When thorium monosilicide (ThSi) (Pnma, orthorhombic) is calculated with r²SCAN, the ρ_calc is 8.86 g/cm3, the formation energy with respect to competing phases is -29 meV atom⁻¹, the atomization energy per atom is 6.02 eV/atom and the density of states at the Fermi level is 0.55 per eV per atom. Measurements on it find a density of 9.03 g/cm³. We ran r2SCAN+rVV10 on Cd(NO₃)Cl (P2₁, monoclinic) and found that its ρ_calc is 3.92 g/cm3 and its atomization energy per atom is 3.46 eV/atom. When SbI₃Cl₈ (P-1, triclinic) is calculated with r2SCAN+rVV10, the ρ_calc is 3.50 g/cm3, the formation energy with respect to competing phases is -14 meV atom⁻¹ and the atomization energy per atom is 2.07 eV/atom. We ran r²SCAN on PuIr₂B₂C (I4/mmm, tetragonal) and found that its ρ_calc is 14.56 g/cm3, its formation energy with respect to competing phases is 14 meV atom⁻¹, its atomization energy per atom is 6.84 eV/atom and its density of states at the Fermi level is 0.65 per eV per atom. We ran r²SCAN on La₂Cu (I4/mcm, tetragonal) and found that its ρ_calc is 6.53 g/cm3, its atomization energy per atom is 3.97 eV/atom and its density of states at the Fermi level is 0.93 per eV per atom. When Hf₃HgB₄ (Pmmm, orthorhombic) is calculated with r²SCAN, the ρ_calc is 12.82 g/cm3, the formation energy with respect to competing phases is 51 meV atom⁻¹, the atomization energy per atom is 6.33 eV/atom and the density of states at the Fermi level is 0.11 per eV per atom. When CsCrSbO6 (P21/m) is calculated with r²SCAN, the ρ_calc is 4.14 g/cm3, the formation energy with respect to competing phases is 1 meV atom⁻¹ and the atomization energy per atom is 4.44 eV/atom. When La₃AlO (Pm-3m, cubic) is calculated with r²SCAN, the ρ_calc is 5.97 g/cm3, the formation energy with respect to competing phases is -28 meV atom⁻¹, the atomization energy per atom is 5.10 eV/atom and the density of states at the Fermi level is 0.49 per eV per atom. When tetragonal CsPb2Cl5 (I4/mcm) is calculated with r2SCAN+rVV10, the ρ_calc is 5.08 g/cm3, the formation energy with respect to competing phases is -20 meV atom⁻¹ and the atomization energy per atom is 3.40 eV/atom. We ran GGA-PBEsol on ThBeSi (P-6m2) and found that its ρ_calc is 8.02 g/cm3 and its density of states at the Fermi level is 0.20 per eV per atom. We ran rev-vdW-DF2 on Pb₂CdO₂I₂ (C2/m, monoclinic) and found that its ρ_calc is 7.48 g/cm3. We ran r²SCAN on La₃Sb (Cmcm, orthorhombic) and found that its ρ_calc is 6.34 g/cm3, its atomization energy per atom is 4.34 eV/atom and its density of states at the Fermi level is 0.919 per eV per atom. We ran r²SCAN on Li₃NbS₄ (P-43m, cubic) and found that its ρ_calc is 2.31 g/cm3, its formation energy with respect to competing phases is 26 meV atom⁻¹ and its atomization energy per atom is 4.20 eV/atom. Experimentally, Li3NbS4 (rock salt) has a density of 2.92 g/cm³ (powder, mechanochemically prepared, may contain amorphous phase, gas pycnometry). We ran r²SCAN on La₂ZnO₄ (I4/mmm, tetragonal) and found that its ρ_calc is 6.99 g/cm3 and its atomization energy per atom is 5.98 eV/atom. When Ruddlesden-Popper Ba₂ZrS₄ is calculated with r2SCAN+rVV10, the ρ_calc is 4.23 g/cm3, the formation energy with respect to competing phases is -2 meV atom⁻¹ and the atomization energy per atom is 5.50 eV/atom. We ran r²SCAN on Cs₂ZrAs₂O₆ (P-3m1, trigonal) and found that its ρ_calc is 4.86 g/cm3, its formation energy with respect to competing phases is 28 meV atom⁻¹ and its atomization energy per atom is 4.88 eV/atom. When ZrRh₃B (Pm-3m, cubic) is calculated with r²SCAN, the ρ_calc is 9.82 g/cm3, the formation energy with respect to competing phases is 36 meV atom⁻¹, the atomization energy per atom is 6.44 eV/atom and the density of states at the Fermi level is 0.02 per eV per atom. We ran r²SCAN on RhIr₃B (R3m, rhombohedral) and found that its ρ_calc is 18.10 g/cm3, its formation energy with respect to competing phases is 158 meV atom⁻¹, its atomization energy per atom is 6.62 eV/atom and its density of states at the Fermi level is 0.76 per eV per atom. We ran r²SCAN on Au₄HgPbSb₂ (Pm, monoclinic) and found that its ρ_calc is 12.02 g/cm3, its formation energy with respect to competing phases is 50 meV atom⁻¹, its atomization energy per atom is 2.76 eV/atom and its density of states at the Fermi level is 0.31 per eV per atom. We ran r2SCAN+rVV10 on NaSbSe₂ (Cc, monoclinic) and found that its ρ_calc is 4.62 g/cm3, its formation energy with respect to competing phases is 16 meV atom⁻¹ and its atomization energy per atom is 3.07 eV/atom. In the lab, NaSbSe2 (β, NaCl type, high-temperature modification, Fm-3m) shows a density of 4.68 g/cm³ (directly measured, not X-ray density). We ran r²SCAN on AlHf3N2 (P63/mmc) and found that its ρ_calc is 11.48 g/cm3, its formation energy with respect to competing phases is 31 meV atom⁻¹, its atomization energy per atom is 6.79 eV/atom and its density of states at the Fermi level is 0.28 per eV per atom. When K3Ag3N2 (R-3m) is calculated with r²SCAN, the ρ_calc is 4.53 g/cm3, the formation energy with respect to competing phases is 273 meV atom⁻¹ and the atomization energy per atom is 2.38 eV/atom. We ran r2SCAN+rVV10 on Cs₂ZrSnTe₄ (Ama2, orthorhombic) and found that its ρ_calc is 5.05 g/cm3 and its atomization energy per atom is 3.57 eV/atom. When YIn(BO₃)₂ (R-3, rhombohedral) is calculated with r2SCAN+rVV10, the ρ_calc is 4.81 g/cm3, the formation energy with respect to competing phases is 20 meV atom⁻¹ and the atomization energy per atom is 6.53 eV/atom. We ran r2SCAN+rVV10 on sodium magnesium fluoride (NaMgF₃) (Pnma, orthorhombic) and found that its ρ_calc is 3.16 g/cm3, its formation energy with respect to competing phases is -26 meV atom⁻¹ and its atomization energy per atom is 4.67 eV/atom. In the lab, it shows a density of 3.058 g/cm³ (orthorhombic perovskite, 298 K). When Y₃TcRu₂ (P-3m1, trigonal) is calculated with r²SCAN, the ρ_calc is 7.93 g/cm3, the formation energy with respect to competing phases is 220 meV atom⁻¹, the atomization energy per atom is 5.28 eV/atom and the density of states at the Fermi level is 1.13 per eV per atom. When BaI₃Br (Cm, monoclinic) is calculated with r2SCAN+rVV10, the ρ_calc is 4.78 g/cm3, the formation energy with respect to competing phases is 82 meV atom⁻¹ and the atomization energy per atom is 2.95 eV/atom. When NaLaOS (P4/nmm, tetragonal) is calculated with r2SCAN+rVV10, the ρ_calc is 4.44 g/cm3, the formation energy with respect to competing phases is 66 meV atom⁻¹ and the atomization energy per atom is 5.42 eV/atom. When alpha-mercuric iodide is calculated with r2SCAN+D4, the ρ_calc is 6.09 g/cm3. In the lab, HgI2 (P42/nmc) shows a density of 6.364 g/cm³ (tetragonal, X-ray density). We ran r²SCAN on HfCrB₂ (Amm2, orthorhombic) and found that its ρ_calc is 9.97 g/cm3, its atomization energy per atom is 6.13 eV/atom and its density of states at the Fermi level is 0.072 per eV per atom. We ran r2SCAN+rVV10 on Nb₁₀O₂₃I₄ (Cmm2, orthorhombic) and found that its ρ_calc is 4.98 g/cm3, its formation energy with respect to competing phases is 35 meV atom⁻¹ and its atomization energy per atom is 6.35 eV/atom. We ran r²SCAN on YPtAl (P-62m, hexagonal) and found that its ρ_calc is 8.76 g/cm3, its formation energy with respect to competing phases is 33 meV atom⁻¹, its atomization energy per atom is 5.67 eV/atom and its density of states at the Fermi level is 0.65 per eV per atom.